Computed values

formula, space group, system, functional, lowest optical phonon frequency at Γ (imaginary shown as negative) [1/cm]
Cd4HgS5, I-4, -, GGA-PBEsol, 42.08
Pb2Se2SnTe, P-3m1, (10-10) plane strained biaxially by +3%, GGA-PBEsol, -35.87
GaN4Sc2Y, R3m, -, GGA-PBEsol, 93.01
Au2CuMo, P4/mmm, -, PET-OMat-S (machine-learned potential), 72.96
MgSn5, P-62m, "uniaxial ε_[0001] = +2.25%, ε⊥ = 0", GGA-PBEsol, 17.20
Ag2Au3, I4/mmm, -, PET-OMAD-S (machine-learned potential), 46.31
Pt2SiSnTi2, R3m, -, GGA-PBEsol, 85.68
NiZnGa, Pmmm, -, SevenNet-0 (machine-learned potential), 68.19